Computed values

DFT-r2SCAN predicts that BaScOsO6 (P312) has an average Bader charge of Ba of 1.71 e, an average Bader charge of Sc of 2.10 e, an average Bader charge of Os of 2.77 e and an average Bader charge of O of -1.10 e. DFT-r2SCAN gives PrAuSn (P63mc) a C11 of 147 GPa, a C12 of 70.6 GPa, a C13 of 53.5 GPa, a C33 of 95.4 GPa and a C44 of 52.9 GPa. r2SCAN+U shifted to the HSE06 gap predicts that Cs4CaNi3F12 (R-3m) has a RI at 589 nm (polarization ⊥ c) of 1.55 and a refractive index along the c axis at 589 nm of 1.56. DFT-r2SCAN predicts that ZrRhIrGa (I-4m2) has a number of 4d electrons per zirconium atom in filled states of 2.9, an occupied Zr 4d band centre relative to E_F of -3.36 eV, a number of 4d electrons per rhodium atom in filled states of 8.3, an occupied Rh 4d band centre relative to E_F of -2.89 eV, a number of 5d electrons per iridium atom in filled states of 8.0 and an occupied Ir 5d band centre relative to E_F of -3.11 eV. r2SCAN + spin-orbit coupling predicts that Pb2TeBr2 (P-3m1) has a valence-band spin splitting of 0.00 meV, a spin-splitting coefficient α_VB of 0.00 eV Å, a magnitude of the conduction-band spin splitting of 0.00 meV and a spin-splitting coefficient α_CB of 0.00 eV Å. r2SCAN+rVV10 predicts that VTe3 (Cmcm) has a free-carrier plasma frequency of 2.48 eV, an rms Fermi velocity ⟨v_F²⟩^(1/2) of 3.98 ×10⁵ m/s, an electrical resistivity times electron MFP of 34.4 ×10⁻¹⁶ Ω m², a lowest Drude plasma frequency of 1.24 eV, a largest principal plasma frequency of 3.90 eV and a ρ × λ (best axis) of 15.0 ×10⁻¹⁶ Ω m². DFT-r2SCAN gives YPd2Ag (Fm-3m) an Im ε_inter at ħω = 3 eV of 10 and an Im ε_inter at ħω = 5 eV of 6.9. r2SCAN+rVV10 predicts that ordered MgTe0.75Se0.25 (R3m) has an electron effective mass in the ab plane of 0.24 m_e and an electron effective mass along [001] of 0.26 m_e.